First-principles data

Compound	Symmetry	System	Theory	Remark	Result
surface reaction MoF₆(ads) + Zn(ads) → MoF₅(ads) + ZnF(ads) on Mo(110)	-	-	harmonic transition-state theory on rev-vdW-DF2	this method missed its lab check on barriers; only an estimate, as no saddle converged; further bonds break past the saddle	log10(k_rev/s⁻¹) at 300 °C, per site at unit coverages -4.5
a-Al₂O₃ functionalized with OH at 7.2 groups/nm²	-	surface O atom (bonded to 2 Al, and to Al of the adsorbate; accepting an H bond from O; 1.3 Å below the adsorbate-free surface's top heavy atom) beside reacted Al(NMe2)3 (turned into C6H19AlN3 (with H from the slab, on Al and O)), coverage 0.90 per nm²	r²SCAN+rVV10	one small patch, and a learned potential made the glass; the surface is metastable, as it has a lower form; other products may be lower	smallest bonded O–Al distance 1.82 Å; longest O-Al bond distance 1.94 Å; substrate–adsorbate bond distance d(O–Al) 1.75 Å; r(H···A) as hydrogen-bond acceptor from O–H 1.89 Å
fluorinated w-ZnO(10-10) (11.9 F/nm²)	-	ligand transfer F* + Si(CH3)3(NMe2) → NMe2* + SiF(CH3)3, which hands NMe2 to a top Zn atom (originally bonded to 4 F and 1 O), 1.34 nm² cell	r²SCAN+rVV10	this method missed its lab check on barriers; a higher saddle may lie on the way; a spin crossing wasn't calculated; the barrier may be largely the molecule's release from another site; the path was followed in a higher electronic state; the surface is metastable, as it has a lower form	intrinsic activation energy (relative to the adsorbed reactant) 1.47 eV; apparent activation barrier relative to the separated reactants -0.15 eV
amorphous InGaZnO₄ with a low mass density of 4.75 g cm⁻³	-	Ga atom (bonded to 4 O; 3.40 Å from the defect) at interstitial H (charge -1; as H on metal; nearest metals Ga at 1.6 Å, In at 2.3 Å, Zn at 2.7 Å, Ga at 3.0 Å and Ga at 3.0 Å)	HSE06 on r²SCAN geometries	such values missed their lab check; a learned potential made the glass; usually not the lowest form at this charge; includes a lasting rearrangement of the glass	⁷¹Ga quadrupolar coupling constant C_Q 25.9 MHz
Pd	Fm-3m, #225	C hopping between interstitial positions, under 1 bar each of CH4 and H2, as if the solution stayed dilute and no compound formed	RPBE + harmonic transition-state theory on rescaled r²SCAN geometries and vibrations	the same calculation in r2SCAN missed its lab check on diffusivities; run without spin, though r2SCAN would give the crystal moments	log10 permeability in atoms/(m·s) at 100 °C -7.3; log10 permeability in atoms/(m·s) at 400 °C 8.4
AlH₃Br* + ScBr₂* → AlH₂Br* + ScHBr₂* on Al₃Sc(111) (Al/Sc termination)	-	-	harmonic transition-state theory on rev-vdW-DF2	this method missed its lab check on barriers; further bonds break past the saddle	log10(k_rev/s⁻¹) at 300 °C, per site at unit coverages 9.8
P21/c-ZrO₂	-	clamped to the polar phase's (001) plane at 0% biaxial strain, in its own lowest orientation	LDA	not checked against measurements	average clamped static dielectric constant 19.5; zero-frequency out-of-plane permittivity, strain-clamped, with the long axis along the film normal and an in-plane twofold axis 16.0; direction-averaged optical permittivity 5.33; lowest eigenvalue of the clamped static dielectric tensor 15.8; intermediate principal component of the static permittivity tensor (clamped) 20.6; maximum principal static dielectric constant, strain-clamped 22.0
SiI₃ adsorbed on the Co/Si termination of CoSi₂(110)	-	-	optB88-vdW//rev-vdW-DF2	the same calculation in rev-vdW-DF2 missed its lab check; some starts fell apart, so it may be short-lived	formation energy relative to HI(g), SiH₄(g) and H₂(g) -3.94 eV
AlN(0001) with 3/4 ML NH₂ and 1/4 ML NH₃ on the top-layer Al atoms	-	dimethylbis(methylcyclopentadienyl)hafnium adsorbed, 1.00 nm² cell	transition-state theory on ωB97M-V//r²SCAN+rVV10	not checked against measurements; the polar slab has an unscreened field	Arrhenius Ea for molecular desorption at 250 °C 0.73 eV; log10(k_des/s⁻¹) for molecular desorption at 150 °C 8.8; log10(k_des/s⁻¹) for molecular desorption at 250 °C 10.4; log10(k_des/s⁻¹) for molecular desorption at 350 °C 11.6; log10(k_des/s⁻¹) for molecular desorption at 450 °C 12.3
Cu	Fm-3m, #225	Al_Cu–P_Cu defect pair, 108-site supercell	r²SCAN	-	Al–P distance in the lowest-energy configuration found 4.40 Å
macedonite (TiPbO₃)	-	Al(Ti)	DD-RSH-CAM	this method missed its lab check on levels	full width at half maximum of the emission band at 300 K for electron capture at charge 0 0.61 eV
a-In-Zn-O (In:Zn = 1:2) containing an H_i defect	-	charge +1, as a hydroxyl whose O is bonded to Zn at 1.88 Å, In at 2.13 Å, with the next O 1.61 Å from H	r²SCAN	a learned potential made the glass; this method's wavenumbers just missed their lab check	calculated harmonic O-H stretch frequency 2719 1/cm; oxygen–hydrogen bond length 1.016 Å; H Bader charge 0.63 e
amorphous In-Zn oxide (In:Zn = 5:1)	-	O atom (bonded to 4 In; 3.23 Å from the defect) at interstitial H (charge +1; as a hydroxyl; nearest metals In at 2.4 Å, Zn at 2.5 Å, In at 2.6 Å, Zn at 2.9 Å and In at 3.2 Å)	r²SCAN	such values missed their lab check; a learned potential made the glass	¹⁷O quadrupolar coupling constant C_Q 1.28 MHz; quadrupole asymmetry parameter η 0.49
dissociation of SiHCl₃* into SiHCl₂* and Cl* on the Si-terminated TiSi(210) surface (lattice parameters b < c < a)	-	-	harmonic transition-state theory on r²SCAN+rVV10//rev-vdW-DF2	the same calculation in rev-vdW-DF2 missed its lab check on barriers; the barrier may be too low, as DFT didn't follow the whole path	log₁₀ of the forward rate constant kf (s⁻¹) at 200 °C 9.4; log₁₀ of the forward rate constant kf (s⁻¹) at 300 °C 10.0; log₁₀ of the forward rate constant kf (s⁻¹) at 400 °C 10.4; log10(k_rev/s⁻¹) at 300 °C, per site at unit coverages 4.6; log10 of the probability of reaction per surface impingement from the gas at 300 °C 0.0
amorphous InGaO_x (In/Ga = 1/2)	-	O atom (bonded to 2 In and 2 Ga; 3.70 Å from the defect) at interstitial H (charge -1; as a hydroxyl; nearest metals Ga at 2.5 Å, In at 2.6 Å, Ga at 2.7 Å, In at 2.7 Å and In at 3.5 Å)	r²SCAN	such values missed their lab check; a learned potential made the glass; metals trap two of the electrons, and in HSE06 such forms are almost never as stable as charge +1; includes a lasting rearrangement of the glass	¹⁷O quadrupolar coupling constant C_Q 3.01 MHz; quadrupole asymmetry parameter η 0.47
the gas-phase dissociative electron attachment e⁻ + AlMe2(OSiH3) → AlMe2⁻ + SiH3O	-	-	B2GP-PLYP-D3(BJ)//ωB97X-D3(BJ)	not checked against measurements	thermodynamic energy threshold E_thr at 0 K 5.16 eV
YSn2	Cmcm	r2SCAN structure, axes c < a < b	LAK + Boltzmann transport with a constant mean free path	the same calculation in r2SCAN missed its lab check; the mean Hall coefficient's sign depends on the scattering that is assumed	low-field ordinary Hall constant at 295 K for a field applied along the a direction (positive if hole-like) 0.617 ×10⁻¹⁰ m³/C; normal Hall coefficient at 295 K (low field along b, negative for n-type conduction) 0.585 ×10⁻¹⁰ m³/C; ordinary weak-field Hall coefficient at 295 K with the field along the c axis (negative for electron-like carriers) 1.05 ×10⁻¹⁰ m³/C; directionally averaged low-field Hall coefficient R0 at T = 295 K 0.749 ×10⁻¹⁰ m³/C
H₂SO₄-assisted hydrolysis of the Si–O bond in Si(OSiH₃)₂(CH₃)-OSiH₃ (a low-k organosilicate cluster model) in aqueous solution	-	3 further explicit waters, etchant at 1 mol/L, its parts already together, associative path	r²SCAN-D4/SMD//B3LYP-D4	this method missed its lab check	Gibbs free energy barrier at 25 °C (largest rise from the reactants or any preceding minimum) 88.8 kJ mol⁻¹; log10(k_Eyring/s⁻¹) per bond at 25 °C with 1 mol/L pre-associated etchant -2.8
rhombohedral YOF	R-3m	interstitial Ti	r²SCAN with HSE06 band edges	a lower state may be missing; less sure for a partly filled d or f shell; the host's gap may be too narrow	(2+/+) thermodynamic transition level above the valence band edge 4.90 eV; (2+/+) thermodynamic transition level below the conduction band edge 1.74 eV; (+/0) thermodynamic transition level above the valence band edge 5.16 eV; (+/0) thermodynamic transition level below the conduction band edge 1.48 eV
2×1 reconstruction of the clean Ge(001) surface	-	reaction Ge2H6(g) → Ge2H5* + H* (dissociative adsorption) at neighbouring atoms of two dimers in one row (bare Ge and bare Ge), 2.56 nm² cell	transition-state theory on HSE06-D3(BJ)//r²SCAN+rVV10	r2SCAN+rVV10 missed its lab check on barriers	common logarithm of the barrier-crossing frequency per free site, in s⁻¹, from the gas at 1 Torr and 300 °C 2.3; common logarithm of the barrier-crossing frequency per free site, in s⁻¹, from the gas at 1 Torr and 400 °C 2.0; common logarithm of the barrier-crossing frequency per free site, in s⁻¹, from the gas at 1 Torr and 500 °C 1.9; base-10 logarithm of the rate constant (s⁻¹) at 300 °C, with the adsorbed state as the initial state 6.6; base-10 logarithm of the rate constant (s⁻¹) at 400 °C, with the adsorbed state as the initial state 7.4; base-10 logarithm of the rate constant (s⁻¹) at 500 °C, with the adsorbed state as the initial state 7.9
substrate-free HfO₂ film with a thickness of 8 cation layers, cut parallel to the (011) plane of the polar Pca21 crystal	-	polar axis c, with 1 HF taken up on each face per 37 Å² cell	r²SCAN+rVV10	not checked against measurements; it may have no barrier to the lower form; only metastable	expansion (+) or contraction (−) of the 1–2 cation layer spacing relative to bulk (numbering starts at the face the polarization points toward) -17.4 %; expansion (+) or contraction (−) of the 2–3 cation layer spacing relative to bulk (numbering starts at the face the polarization points toward) 10.0 %; expansion (+) or contraction (−) of the 3–4 cation layer spacing relative to bulk (numbering starts at the face the polarization points toward) -2.9 %; expansion (+) or contraction (−) of the 4–5 cation layer spacing relative to bulk (numbering starts at the face the polarization points toward) 4.9 %; expansion (+) or contraction (−) of the 5–6 cation layer spacing relative to bulk (numbering starts at the face the polarization points toward) -4.2 %; expansion (+) or contraction (−) of the 6–7 cation layer spacing relative to bulk (numbering starts at the face the polarization points toward) 7.2 %
MgO	-	S(O), net spin 1 μB at charge +1 and 0 μB at charge 0	r²SCAN	such values missed their lab check	energy of the effective phonon mode at charge +1, 1D configuration coordinate for the +1/0 transition 47 meV; Franck–Condon shift dFC in charge state 0, from the geometry of charge state +1 0.78 eV; mean number of phonons emitted (Huang–Rhys factor) on relaxing in charge state 0 from the charge +1 geometry 11; energy of the effective phonon mode at charge 0, 1D configuration coordinate for the +1/0 transition 58 meV; full width at half maximum of the emission band at 0 K for electron capture at charge +1 0.59 eV
α-quartz SiO2	P3221	vacancy of Si, charge 0	r²SCAN	such values missed their lab check	O 1s binding energy shift relative to defect-free bulk in the initial-state approximation (single atom 4.4 Å from the defect centre) 0.33 eV
In-Ga-Zn oxide (amorphous, 5:1:6 metal atomic ratio)	-	O atom (neighbours Zn at 1.91 Å (which has 4 O), Zn at 1.97 Å (4 O), Zn at 2.01 Å (5 O), In at 2.30 Å (6 O); 2.37 Å from the defect) with the most spin in its sphere at interstitial H (charge 0; as H on metal; nearest metals Zn at 1.6 Å, Zn at 1.8 Å, Zn at 2.4 Å, Zn at 3.2 Å and Zn at 3.3 Å)	LAK on r²SCAN geometries	a learned potential made the glass; the structure isn't a minimum in HSE06; this form is never the stable one in HSE06	spin-up minus spin-down s-electron count in the atomic PAW sphere 0.005 electrons; p-orbital spin population in the atom's PAW sphere 0.213 electrons